r2SCAN meta-GGA gives Fe8Co2Ga [C2/m] an energy of the cheapest swap of two unlike atoms of -0.35 eV.